According to GGA-PBEsol, trigonal Fe5Si (space group P-3m1, trigonal) (+1% equibiaxial strain in (0001)) has a net magnetization of 1.59 Bohr magnetons per atom.